Computed values

With r2SCAN, we obtain for Li2CuGaAl2Ge6N12 in Pc a ΔEf of -0.6 eV atom⁻¹.

With PBEsol, we obtain for Pd5Hg2Sn in P4/mmm a ΔEf of -0.4 eV atom⁻¹.

With HSE06+D3, we obtain for Ga3W2S7 in P-6 a ΔEf of -0.8 eV atom⁻¹.

With r2SCAN, we obtain for Cu5Zr12N18 in P-62m a ΔEf of -1.4 eV atom⁻¹.

With r2SCAN, we obtain for Y2ZrO5 in Pnma a ΔEf of -3.8 eV atom⁻¹.

Calculations on Be4ThN4 in Cmmm with r2SCAN yield a ΔEf of -1.3 eV atom⁻¹.

With r2SCAN+rVV10, we obtain for NaCaSnON in R3m a ΔEf of -1.4 eV atom⁻¹.

With HSE06, we obtain for GaAl2BO6 in Pnma a ΔEf of -2.7 eV atom⁻¹.

With r2SCAN+rVV10, we obtain for Tl3AsTe3 in P213 a ΔEf of -0.2 eV atom⁻¹.

With r2SCAN, we obtain for WReCo2P2 in Pmn2_1 a ΔEf of -0.3 eV atom⁻¹.

With r2SCAN, we obtain for Pt2TlIn in P-6m2 a ΔEf of -0.4 eV atom⁻¹.

With HSE06, we obtain for CrRhO3 in R32 a ΔEf of -1.6 eV atom⁻¹.